compound, symmetry, case, method, remark, result
ordered MoSe0.5Te1.5, "P3m1, trigonal", "uniaxial ε_[11-20] = +2%, ε⊥ = 0", PBE+D3(BJ), -, min. optical phonon freq. at Γ (imag. as negative) 28.93 cm-1
ordered PtGe0.5Si0.5, "P21, monoclinic", -, MACE-MPA-0 (machine-learned potential), doubtful, min. optical phonon freq. at Γ (imag. as negative) 40.63 cm-1
LiGaSe2, I-42d, -, DFT (PBEsol), -, min. optical phonon freq. at Γ (imag. as negative) 66.00 cm-1; one-third of the trace of the high-frequency dielectric tensor 5.986; long-wavelength index of refraction (isotropic average) 2.446; optical anisotropy Δn (ne − no) 0.097
Fe4Co5Ni, "Cmmm, orthorhombic", -, EAM (force field), -, min. optical phonon freq. at Γ (imag. as negative) -47.03 cm-1
BeY2As2Te, "P-6m2, hexagonal", -, PW91, doubtful, min. optical phonon freq. at Γ (imag. as negative) 41.77 cm-1
ordered Ta0.5Nb0.5Si, "R-3m, rhombohedral", -, PET-OMAD-S (machine-learned potential), -, min. optical phonon freq. at Γ (imag. as negative) 92.22 cm-1
ordered Ga0.5Al1.5S3, "R3, rhombohedral", (0001)-plane biaxial strain: +1.6%, DFT (PBE), -, min. optical phonon freq. at Γ (imag. as negative) 105.8 cm-1; one-third of the trace of the high-frequency dielectric tensor 8.139; long-wavelength index of refraction (isotropic average) 2.853
RuPdZnPb, "P4mm, tetragonal", (001)-plane biaxial strain: +1.6%, DFT (PBEsol), -, min. optical phonon freq. at Γ (imag. as negative) 82.03 cm-1
ordered AlP0.25As0.75, "Amm2, orthorhombic", -, PET-MAD-S 1.6 (machine-learned potential), -, min. optical phonon freq. at Γ (imag. as negative) 75.37 cm-1
ordered Hf0.75Zr0.25O2, "P-43m, cubic", -, DFT (PBE), doubtful, min. optical phonon freq. at Γ (imag. as negative) -131.4 cm-1
ordered AgGa0.5Al0.5O2, "P-3m1, trigonal", -, SevenNet-l3i5 (machine-learned potential), -, min. optical phonon freq. at Γ (imag. as negative) 41.18 cm-1
hcp Cd, P63/mmc, "-4.5% biaxial strain in the (0001) plane, other dimensions held", DFT (PBEsol), -, min. optical phonon freq. at Γ (imag. as negative) 44.72 cm-1